First-principles data

crystal, space group, system, theory, calculated min. direct gap [eV]
MnNaAs, P4/nmm, +1.2% biaxial strain in the (110) plane, TASK, 1.803